DFT results

Formula, System, Functional, Remark, Isotropic ¹¹⁵In hyperfine coupling [MHz], Principal ¹¹⁵In hyperfine value (smallest in size) [MHz], Principal ¹¹⁵In hyperfine value (middle in size) [MHz], Principal ¹¹⁵In hyperfine value (largest in size) [MHz]
amorphous InGaZnO4, "In atom (neighbours O at 2.11, 2.12, 2.13 and 2.27 Å; nearest metal Zn at 3.04 Å; 2.05 Å from the defect) with the most spin in its sphere at an O vacancy (charge +1; the missing O was bonded to 1 In and 3 Zn; nearest metals Zn at 2.0 Å, In at 2.1 Å, Zn at 2.2 Å, Zn at 2.5 Å and Zn at 3.4 Å)", r2SCAN, not checked against measurements; a learned potential made the glass; it may ionize in a larger cell; this method's Ga and In couplings were 30 to 70% too small in two measured radicals; the isotropic part lacks core polarization; this form is never the stable one in HSE06, 2789, 2733, 2737, 2898